{"compound": "L12 Ni3Cr", "system": "-2% strain applied along the [001] axis", "method": "AM05", "magnetic moment [μB/atom]": 0.5}
{"compound": "Cu2CdVS2Se2", "space_group": "Fmm2", "system": "on the lattice of Cu2CdSnS2Se2", "method": "DFT (LDA)", "magnetic moment [μB/atom]": 0.1}
{"compound": "NbCrSr2O6", "space_group": "C2/m", "system": "+2% strain applied along the [010] axis", "method": "DFT-HSE06", "remark": "not the ground state", "magnetic moment [μB/atom]": 0.3}
{"compound": "Cu2NdGe2", "space_group": "I4/mmm", "method": "DFT-PBEsol", "magnetic moment [μB/atom]": 0.7}
{"compound": "CoFBr", "space_group": "P21/m", "system": "on the lattice of CoFCl", "method": "rVV10", "magnetic moment [μB/atom]": 1.0}
{"compound": "Hf2FeCu", "space_group": "Fm-3m", "method": "r²SCAN+rVV10", "magnetic moment [μB/atom]": 0.1}
{"compound": "Ir2Ni", "space_group": "P-3m1", "method": "PBEsol+SOC", "magnetic moment [μB/atom]": 0.0}
{"compound": "MnSrCs2I2Br4", "space_group": "I4/mmm", "method": "DFT-HSE06", "magnetic moment [μB/atom]": 0.5}